When an O atom (bonded to 1 In, 1 Ga and 2 Zn; 3.24 Å from the defect) at interstitial H (charge -1; as H on metal; nearest metals Ga at 1.6 Å, Zn at 2.0 Å, Ga at 2.6 Å, Zn at 3.1 Å and In at 3.2 Å) in amorphous InGaZnO4 of low density (5.53 g/cm³) is calculated with LAK on r2SCAN geometries (remark: such values missed their lab check; a learned potential made the glass; usually not the lowest form at this charge), the C_Q(¹⁷O) is 1.73 MHz.